Computed values

Within SevenNet-0 (machine-learned potential), a neutral sodium monovacancy (site 1 of 2) in NbBiNa₂O₆ (R3, No. 146) (30-atom cell, from the pure elements) is found to have a defect formation enthalpy ΔHf of 3.9 eV.